Compound & Method & Remark & Thermochemical threshold at 0 K [eV] \\
\hline
the gas-phase dissociative electron attachment e⁻ + MoH → Mo + H⁻ & CCSD(T)//ωB97X-D3(BJ) & not checked against measurements & 1.60 \\
gas-phase ion-pair formation e⁻ + AlMe2(NEt2) → AlMe(NEt2)⁺ + CH3⁻ + e⁻ & ωB97M-V//ωB97X-D3(BJ) & not checked against measurements & 9.20 \\